Calculated properties

HSE06 hybrid DFT gives a Fe substitutional on Hf in monoclinic HfO2 (P21/c, #14) (charge 0, spin 2, about C1 symmetry, nucleus: Hf with 7 O at 2.04 to 2.23 Å, 3.13 Å from the atom with the most spin) (remark: the ground state is unsure) a net spin on the atom (in its Voronoi cell) of 0.002 electrons.
r2SCAN-D4//ωB97X-D3(BJ) predicts that the gas-phase reaction e + TaFCl → TaCl + F⁺ + 2e (remark: not checked against measurements; includes a large, rough spin-orbit shift; a ground state's spin is unsure) has a thermochemical threshold energy at 0 K of 24.51 eV.
r2SCAN+rVV10 on r2SCAN geometries gives the recoil ejection of SiCl from the surface of Cl-substituted H:Si(100)-(2×1) (0.8 Cl/nm² replacing H, originally one H per dimer atom) (kick along the outward normal to the group SiCl as a whole, which has 3 Si-Si bonds to the surface and whose Si lies 1.94 Å below the highest atom, 1.18 nm² cell at 0 K) (remark: the same calculation in r2SCAN missed its lab check on differences between elements' cohesive energies) a frozen-atom removal energy (to take neutral SiCl far away with every atom frozen) of 6.63 eV.
DD-RSH-CAM predicts that a Mo substitutional on Hf in HfSiO4 (I41/amd, #141) (remark: less sure for a partly filled d or f shell; the carriers may be the host's own; a charge may not be stable) has a transition level above valence band (-1/-4) of 7.93 eV and a transition level below conduction band (-1/-4) of 0.94 eV.
r2SCAN+rVV10 predicts that tetragonal (P42/nmc) ZrO2 with Zn on 3.12% of the cation sites and compensating vacancies on 1.56% of the O sites (clamped to the polar phase's (001) plane at -2% biaxial strain, in its own lowest orientation, one quasi-random Zr31ZnO63 cell) (remark: not checked against measurements) has a mean optical permittivity of 5.06.
rev-vdW-DF2//r2SCAN+rVV10 gives the reaction 1/2 S2(g) → S(surface) on Ni(100) surface carrying 1.0 adsorbed sulfur atoms per nm², with no termination before adsorption (0.96 nm² cell) (remark: r2SCAN+rVV10 missed its lab check) a mean reaction energy (from zero up to this coverage) of -3.56 eV.
RPBE + transition-state theory with a kT/h prefactor predicts that an As DB (neighbors: 2 Ga, 1 Al) near the Al2O3/GaAs(001) interface (As-terminated GaAs) (1.0 Å into the GaAs from interface 2, the lower As-terminated (001) face of GaAs against Al2O3, total charge 0, reaction: among the atoms of As• + HF, a step that breaks As-H and Al-F and forms As-H and Al-F) (remark: one path at one site in one model; a more direct path may be much lower; an end point may not be fully relaxed; more than one step, with one saddle converged; not checked against measurements) has a log10 of the zero-point-corrected forward rate per second (at 125 °C) of -11.1, a log10 of the zero-point-corrected forward rate per second (at 400 °C) of -1.1, a log10 of the zero-point-corrected reverse rate per second (at 125 °C) of 1.9 and a log10 of the zero-point-corrected reverse rate per second (at 400 °C) of 6.6.
r2SCAN+rVV10 gives cation-deficient wurtzite ZnO with 2.08% of cation sites vacant to compensate Si on 2.08% of cation sites (stress-free, one quasi-random Zn46SiO48 cell) (remark: not checked against measurements) a lattice constant a of 3.223 Å and a lattice constant c of 5.183 Å.
r2SCAN+rVV10 predicts that the reaction MoCl5 → MoCl4* + Cl* at a full inhibitor layer of acetic acid (bound by AcOH + OH* → C2H3O2* + H2O; 5.7 per nm²) on OH-covered wurtzite CoO(0001) (5.7 bridging OH/nm²) as a model for the native oxide on Co (1.40 nm² cell) (remark: not checked against measurements; a higher saddle may lie on the way; from a constrained structure, not a true saddle; its electronic state is in doubt; the adsorbed precursor is ionized, so this holds only at about one per cell; the constraint may raise the top) has an activation barrier (from the adsorbed state) of 2.41 eV.
r2SCAN-D4//ωB97X-D3(BJ) gives the gas-phase dissociation SbMe2(SMe) → SbMe(SMe) + CH3 (remark: not checked against measurements) a bond dissociation energy at 0 K of 2.16 eV.
r2SCAN+rVV10//rev-vdW-DF2 gives the splitting of surface-bound CH3OH into surface-bound CH3O and H on the ruthenium (0001) surface already carrying 1.9 ethylcyclopentadienyl ligands per square nanometer (1.59 nm² cell) (remark: not checked against measurements) a reaction energy (each species adsorbed separately) of -0.87 eV.
r2SCAN meta-GGA gives an In atom (with a share of the trapped electrons; neighbours O at 2.06, 2.14 and 2.19 Å; nearest metal In at 3.07 Å; 3.76 Å from the defect) at interstitial H (charge -1; as a hydroxyl; nearest metals In at 2.6 Å, In at 2.7 Å, In at 2.7 Å, In at 2.8 Å and In at 2.9 Å) in amorphous indium gallium zinc oxide with an atomic ratio of In:Ga:Zn = 10:1:1 (remark: a learned potential made the glass; it may ionize in a larger cell; metals trap two of the electrons, and in HSE06 such forms are almost never as stable as charge +1) a gain of s electrons in the atom's sphere (relative to the same atom without the defect) of 0.11.
r2SCAN meta-GGA predicts that F at an interstitial site in Al3Sc (Pm-3m, #221) (most stable site, F next to 3 Al and 1 Sc) (remark: rough, from a coarse k-mesh) has a relaxation volume of 12.5 Å³.
r2SCAN-D4//ωB97X-D3(BJ) gives the gas-phase dissociative ionization e⁻ + Ta(NtBu)(OH) → Ta(NtBu)⁺ + OH + 2 e⁻ (remark: not checked against measurements; a ground state's spin is unsure) a thermochemical threshold energy at 0 K of 11.90 eV.
HSE06 (partly with r2SCAN force constants) + T-matrix and Boltzmann transport predicts that interstitial Cu in MgO (Fm-3m) (charge +1, no free-carrier scattering, 1e20 defects/cm³) (remark: the same calculation in r2SCAN missed its lab check on dopants that give free carriers; the defect's scattering is probably a little low; rough, as an atom is too loosely held to be harmonic) has a mean phonon-defect scattering rate from the force-constant change alone (2 THz) of 910 ns⁻¹, a mean phonon-defect scattering rate from the force-constant change alone (3 THz) of 770 ns⁻¹, a mean phonon-defect scattering rate from the force-constant change alone (4 THz) of 310 ns⁻¹, a mean phonon-defect scattering rate from the force-constant change alone (6 THz) of 320 ns⁻¹, a mean phonon-defect scattering rate from the force-constant change alone (8 THz) of 180 ns⁻¹ and a mean phonon-defect scattering rate from the force-constant change alone (12 THz) of 300 ns⁻¹.
a collision-limit estimate on PBE0-D3(BJ) gives the gas-phase reaction ZnEt2(NHMe2) → ZnEt2 + HNMe2 (remark: not checked against measurements; at the collision or kT/h limit) a log10 of an upper bound on the high-pressure rate constant in s⁻¹ (200 °C) of 13.0.
DFT (PBEsol) gives the band of the symmetric Si-C stretch of CH3 bonded to Si (mixed with the skeletal bend at Al bonded to six O; one mode per cell) at the reacting site after the step O-H* + SiMe3Cl → O-SiMe3* + HCl on hydroxylated α-Al2O3(0001), with 15.3 bridging OH per nm² (1.4 nm² cell) (remark: the product may have lower forms) a mean length of the stretching bonds of 1.887 Å.
PBEsol ΔSCF on r2SCAN+rVV10 geometries gives a Cl atom (bonded to Ta; Cl-Ta 2.35 Å) of intact adsorbed TaCl5 on clean NiSi(010) (Pnma setting, b the shortest axis) (coverage 0.89 per nm²) (remark: not checked against measurements; the thin slab distorts; the surface is metastable, as it has a lower form; at best metastable, as a reacted form is lower; a charge-transfer final state, so the main line may lie higher) a core-level Cl 2p3/2 binding-energy shift (relative to Cl bonded to Ta in gaseous TaCl5, 2.27 Å from its heavy neighbour, after adding the adsorbate-free surface's work function) of -3.32 eV.
HSE06 on r2SCAN geometries predicts that a Zn atom (bonded to 4 O; 2.92 Å from the defect) at interstitial H (charge +1; as a hydroxyl; nearest metals Zn at 2.3 Å, Zn at 2.3 Å, Zn at 2.7 Å, Zn at 2.7 Å and Ga at 2.8 Å) in amorphous In-Ga-Zn oxide (In:Ga:Zn = 2:1:3) (remark: such values missed their lab check; a learned potential made the glass) has a quadrupole coupling C_Q of ⁶⁷Zn of -18.3 MHz.
LDA on r2SCAN+rVV10 geometries predicts that an M-phase (P21/c) Hf0.5Zr0.5O2 (010) film with 6 layers of metal ions and vacuum on both sides (Hf and Zr in alternate planes, with 2 × (O replaced by NH) on each face per 27 Å² cell) (remark: not checked against measurements) has a surface energy (mean of both faces, relative to the crystal and free NH3 and H2O at 0 K) of 2.8 J/m², an energy relative to the bulk monoclinic (P21/c) phase and free NH3 and H2O at 0 K of 766.6 meV per cation and an energy change from the bare film (per O replaced by NH, taking up NH3 and giving off H2O, negative if favorable) of 0.934 eV.
ωB97M-V/SMD//B3LYP-D4 with 12 explicit outer waters gives the aqueous equilibrium [Pb(H2O)6]²⁺ + C3H4N2 ⇌ [Pb(C3H4N2)(H2O)5]²⁺ + H2O (ligand, in any protonation state: pyrazole) (remark: this method missed its lab check; the method's mean absolute error on like measurements is 1.8 log units) a log10 of the binding constant at 25 °C of 2.7 and a standard Gibbs energy of reaction at 25 °C of -15.4 kJ/mol.
r2SCAN+rVV10 gives the etch step *TiBr2 + *Br → TiBr3(g) (the Ti is an adatom, and takes Br from the terrace) on Ti(0001) with 0.8 Br per nm² on its terrace (1.19 nm² cell) (remark: not checked against measurements; other bonds change too; r2SCAN+rVV10's magnetism here may be an artefact; the open-shell product is less sure) an overall barrier (largest rise from any state to a later one, desorption included) of 5.24 eV.
transition-state theory on HSE06-D3(BJ)//r2SCAN+rVV10 predicts that the reaction Si2Cl6(g) + H* → SiCl3* + SiHCl3(g) (exchange with a surface group; the two bonds swap partners) at a surface Ge atom next to Si on (2×1) phase of H-capped Si(001) (2.36 nm² cell) (remark: not checked against measurements; a lower path may exist) has a log10 of the rate constant of crossing the barrier in s⁻¹ (from the adsorbed state, 800 °C) of 2.3 and a log10 of the rate constant of crossing the barrier in s⁻¹ (from the adsorbed state, 1000 °C) of 4.0.
ωB97M-V/SMD//B3LYP-D4 with 12 explicit outer waters predicts that the complexation reaction [WF6(H2O)] + F⁻ ⇌ [WF7]⁻ + H2O in aqueous solution (remark: this method missed its lab check; the method's mean absolute error on like measurements is 1.8 log units; a species often fell apart among outer waters) has a log10 of the binding constant at 25 °C of 5.0 and a standard Gibbs energy of reaction at 25 °C of -28.7 kJ/mol.